Task: estimate the DFT-HSE06 result for the (001) facet of GaMnNi<sub>3</sub> (C2/c) (8.2 Å thin film) (remark: doubtful: it includes the strain energy of another functional's geometry).
Answer: surface energy per unit area 1.50 J/m²

Q: What does DFT (LDA) give for the (11-20) facet of LuPPt (P-6m2) (10.1 Å thin film) (remark: doubtful: it includes the strain energy of another functional's geometry)?
A: The surface energy per unit area is 1.74 J/m².

Q: What does PET-OMat-S (machine-learned potential) give for the (110) surface of Ga2SiSe (I-42d) (10.0 Å film)?
A: The surface energy per unit area is 0.60 J/m².

Task: estimate the DFT-r2SCAN result for the (001) surface of FeAl3 (P42/mnm) (9.4 Å film).
Answer: surface energy per unit area 2.30 J/m²

Q: What does DFT-r2SCAN give for the (11-20) facet of HgSnYb (P6<sub>3</sub>mc) (4.8 Å thin film) (remark: doubtful: it includes the strain energy of another functional's geometry)?
A: The surface energy per unit area is 0.90 J/m².

Task: estimate the DFT-PBEsol result for the (11-20) surface of RhPt3 (R-3m) (6.9 Å film).
Answer: surface energy per unit area 2.39 J/m²

Task: estimate the SevenNet-0 (machine-learned potential) result for the (100) facet of Ag<sub>2</sub>Ba<sub>4</sub>O (P2<sub>1</sub>/m) (14.6 Å thin film).
Answer: surface energy per unit area 0.15 J/m²

Task: estimate the DFT-PBEsol result for the (110) facet of Ir<sub>2</sub>La<sub>4</sub>Rh (C2/m) (12.2 Å thin film).
Answer: surface energy per unit area 1.07 J/m²